1. C3H8ClNO2 (space group P2_12_12_1): r2SCAN+rVV10 electron density of states mass 15 m_e, effective density of conduction states at 300 K 1.4e+21 per cm³, distance to the next conduction band 0.00 eV, hole mass 8.1 m_e, hole density of states mass 7.9 m_e, effective density of valence states at 300 K 5.6e+20 per cm³
2. BaVO3(IO3) (space group P1): DFT-r2SCAN energy above hull 63 meV/atom, cohesive energy 4.71 eV/atom, density 4.76 g/cm³, formation energy with spin-orbit coupling -1.921 eV/atom
3. HfNbAl4 (space group F-43m): DFT-r2SCAN volume 16.4 Å³ per atom
4. MgZr4 (space group I4/m): DFT-r2SCAN net moment 0.07 μB per atom
5. La2Ce2C2Br5 (space group C2/m): r2SCAN+rVV10 volume 26.6 Å³ per atom
6. VPd15Bi4 (space group P4/mmm): DFT-r2SCAN net moment 0.12 μB per atom
7. Ca3NiAl3Si2 (space group P-62m): DFT-r2SCAN resistivity times mean free path along worst axis 29.6 ×10⁻¹⁶ Ω m²
8. ZnSb4(NH3)6S7 (space group P-1): r2SCAN+rVV10 shifted to the HSE06 gap calculated onset above band gap 0.12 eV, onset of direct absorption at 10 per μm 2.78 eV, direct absorption at 589 nm 0.00 per μm, efficiency of an ideal solar cell 0.5 μm thick by direct absorption 9.6 %
9. C20H15BrN2OS (space group P-1): r2SCAN+SOC valence spin splitting 0.00 meV, valence spin splitting coefficient α 0.00 eV Å, conduction spin splitting 0.00 meV, conduction spin splitting coefficient α 0.00 eV Å
10. RbLaCuO3 (space group C2/m): r2SCAN shifted to the HSE06 gap refractive index at 589 nm (at 4° from c) 1.86, refractive index at 589 nm (nearly perpendicular to the bc plane) 2.03, refractive index at 589 nm (along b) 2.76
11. Ta2Nb2Mo3 (space group R-3m): DFT-r2SCAN interband ε2 (3 eV) 22, interband ε2 (5 eV) 20
12. Ni3P2 (space group C2/m): DFT-r2SCAN states at the Fermi level per eV per atom of its element (Ni 3d) 0.48, states at the Fermi level per eV per atom of its element (P 3p) 0.27